The reaction Mo(CO)6 → Mo(CO)6* (between the inhibitors) at a full inhibitor layer of C6H6 (bound by C6H6 → C6H5* + ½ H2; 2.6 per nm²) on bare molybdenum(110) (1.54 nm² supercell) was studied in r²SCAN+rVV10 (remark: not checked against measurements; the inhibitors move aside, over an unknown barrier; the top may be a constrained point on the way into the layer), where its apparent activation energy relative to the separated reactants equals 0.28 eV and its ΔE‡ (from the adsorbed state) equals 0.84 eV.
The reaction O-H* + Hf(MeCp)2Me(OMe) → O-Hf(MeCp)2Me* + MeOH (Hf(MeCp)2Me(OMe) = methoxo(methyl)bis(methylcyclopentadienyl)hafnium) at a full inhibitor layer of butylphosphonic acid (bound by BuPO3H2 + OH* → PC4H10O3* + H2O; 3.4 per nm²) on amorphous SiO<sub>2</sub> film surface with an areal OH density of 4.1/nm² (1.45 nm² supercell) was studied in rev-vdW-DF2//r²SCAN+rVV10 (remark: not checked against measurements; a higher saddle may lie on the way; a spectator ligand has slipped on or left its metal; an unconfirmed saddle; one patch of a glass that a learned potential made; the slab has a lower form), where its apparent activation energy relative to the separated reactants equals 2.59 eV, its ΔE‡ (from the adsorbed state) equals 3.55 eV and its change in transition-state energy due to the inhibitor (inhibited − uninhibited, most favorable site on each) equals 3.32 eV.
Within optB88-vdW//r²SCAN+rVV10, the reaction [C2H3O2]* + MoF6 → F* + [C2H3O2]MoF5 at a full inhibitor layer of acetic acid (bound by AcOH + NH2* → C2H3O2* + NH3; 4.3 per nm²), less one molecule per cell, on amorphous Si<sub>3</sub>N<sub>4</sub> with 4.3×10¹⁴ cm⁻² NH<sub>2</sub> and 4.3×10¹⁴ cm⁻² NH (1.16 nm² supercell) (remark: not checked against measurements; a higher saddle may lie on the way; an unconfirmed saddle; its edge-sharing tetrahedra may be unusually reactive; one patch of a glass that a learned potential made; the slab has a lower form) is found to have an apparent activation energy relative to the separated reactants of 0.53 eV and a ΔE‡ (from the adsorbed state) of 1.31 eV.
Within optB88-vdW//r²SCAN+rVV10, the reaction [C5H7O2]* + Mo(cht)(CO)3 → [C5H7O2]Mo(cht)(CO)2* + CO (Mo(cht)(CO)3 = tricarbonyl(cycloheptatriene)molybdenum) at a full inhibitor layer of acetylacetone (enol) (bound by Hacac → C5H7O2* + ½ H2; 2.7 per nm²) on bare tungsten(110) (1.48 nm² supercell) (remark: not checked against measurements; a spectator ligand has slipped on or left its metal; from a constrained structure, not a true saddle) is found to have an apparent activation energy relative to the separated reactants of 1.90 eV and a ΔE‡ (from the adsorbed state) of 2.66 eV.
The reaction O-H* + Ru(EtCp)2 → O-Ru(EtCp)* + EtCpH (Ru(EtCp)2 = bis(ethylcyclopentadienyl)ruthenium) at a full inhibitor layer of 3-hexyne (bound by hexyne + H* → C6H11*; 2.7 per nm²) on amorphous TiO<sub>2</sub> film surface with an areal OH density of 4.1/nm² (1.46 nm² supercell) was studied in rev-vdW-DF2//r²SCAN+rVV10 (remark: not checked against measurements; an unconfirmed saddle; one patch of a glass that a learned potential made), where its apparent activation energy relative to the separated reactants equals 2.74 eV, its ΔE‡ (from the adsorbed state) equals 3.33 eV and its change in transition-state energy due to the inhibitor (inhibited − uninhibited, most favorable site on each) equals 2.29 eV.
The reaction [C4H9O3P]H* + MoF6 → [C4H9O3P]MoF5* + HF at a full inhibitor layer of butylphosphonic acid (bound by BuPO3H2 + OH* → PC4H10O3* + H2O; 5.4 per nm²) on amorphous Al<sub>2</sub>O<sub>3</sub> film surface with an areal OH density of 7.2/nm² (1.11 nm² supercell) was studied in r²SCAN+rVV10 (remark: not checked against measurements; one patch of a glass that a learned potential made; the reference layer relaxed to a lower form; the slab has a lower form), where its apparent activation energy relative to the separated reactants equals 0.99 eV, its ΔE‡ (from the adsorbed state) equals 1.38 eV, its E(adsorbed products) − E(separated reactants) equals 0.29 eV and its reaction energy from the separated reactants to the separated products equals 0.46 eV.
The reaction Ru(C6H6)(chd) → Ru(chd)* + C6H6* (Ru(C6H6)(chd) = (benzene)(1,3-cyclohexadiene)ruthenium) at a full inhibitor layer of bis(dimethylamino)dimethylsilane (bound by SiMe2(NMe2)2 → SiC4H12N* + C2H6N*; 1.1 per nm²) on clean TiN(100) (1.78 nm² supercell) was studied in r²SCAN+rVV10 (remark: not checked against measurements; an unconfirmed saddle), where its apparent activation energy relative to the separated reactants equals 0.99 eV and its change in transition-state energy due to the inhibitor (inhibited − uninhibited, most favorable site on each) equals 1.95 eV.
Within optB88-vdW//r²SCAN+rVV10, the reaction [C4H8O]H* + HfCl4 → [C4H8O]HfCl3* + HCl at a full inhibitor layer of butanal (bound by butanal + H* → C4H9O*; 3.0 per nm²) on hydroxylated monoclinic ZrO<sub>2</sub>(-111) facet bearing 4.5 bridging OH groups per square nanometer (1.33 nm² supercell) (remark: not checked against measurements; an unconfirmed saddle) is found to have an apparent activation energy relative to the separated reactants of -1.16 eV and a ΔE‡ (from the adsorbed state) of 0.24 eV.
The reaction SiH(NMe2)3 → Si(NMe2)3* + H* (SiH(NMe2)3 = tris(dimethylamino)silane) at a full inhibitor layer of (dimethylamino)trimethylsilane (bound by SiMe3(NMe2) → SiC5H14N* + ½ H2; 1.9 per nm²) on bare ruthenium(0001) (1.57 nm² supercell) was studied in optB88-vdW//r²SCAN+rVV10 (remark: not checked against measurements; from a constrained structure, not a true saddle; the inhibitors move aside, over an unknown barrier; the top may be a constrained point on the way into the layer), where its apparent activation energy relative to the separated reactants equals -0.22 eV.
Within optB88-vdW//r²SCAN+rVV10, the reaction [C2H5O]* + Hf(MeCp)2Me(OMe) → Me* + [C2H5O]Hf(MeCp)2(OMe) (Hf(MeCp)2Me(OMe) = methoxo(methyl)bis(methylcyclopentadienyl)hafnium) at a full inhibitor layer of ethanol (bound by EtOH → C2H5O* + ½ H2; 4.7 per nm²) on bare copper(111) (1.48 nm² supercell) (remark: not checked against measurements; an unconfirmed saddle) is found to have an apparent activation energy relative to the separated reactants of 0.45 eV and a ΔE‡ (from the adsorbed state) of 1.29 eV.
Within rev-vdW-DF2//r²SCAN+rVV10, the reaction O-H* + HfCp2Me2 → O-Hf(C5H5)2Me* + CH4 (HfCp2Me2 = bis(cyclopentadienyl)dimethylhafnium) at a full inhibitor layer of (dimethylamino)trimethylsilane (bound by SiMe3(NMe2) + H* → SiC3H9* + C2H7N; 2.5 per nm²), less one molecule per cell, on amorphous HfO<sub>2</sub> film surface with an areal OH density of 6.7/nm² (1.19 nm² supercell) (remark: not checked against measurements; one patch of a glass that a learned potential made) is found to have an apparent activation energy relative to the separated reactants of 0.29 eV, a ΔE‡ (from the adsorbed state) of 1.16 eV, a change in transition-state energy due to the inhibitor (inhibited − uninhibited, most favorable site on each) of 0.56 eV, an E(adsorbed products) − E(separated reactants) of -1.35 eV and a reaction energy from the separated reactants to the separated products of -1.74 eV.